Simulation summary

Compound  Case  Theory  Remark  Result
amorphous InGaZnO4 quenched at 3 K/ps  O atom (neighbours Ga at 1.83 Å (which has 4 O), Ga at 1.85 Å (4 O), Zn at 1.97 Å (4 O)), melt-quench model no. 3, without defects  HSE06 ΔSCF on r2SCAN geometries  not checked against measurements; a learned potential made the glass  EB(O 1s) − ⟨EB(O 1s, defect-free film)⟩ 0.60 eV
amorphous SiO2 with 4.1 OH per nm²  O atom (in a molecule with no bond to the surface; bonded to C; one of 2 alike) of intact adsorbed RuCpEt(CO)2, coverage 0.69 per nm²  HSE06 ΔSCF on r2SCAN+rVV10 geometries  not checked against measurements; one small patch, and a learned potential made the glass; the surface is metastable, as it has a lower form  core-level O 1s binding-energy shift (relative to O bonded to C in gaseous RuCpEt(CO)2) -0.58 eV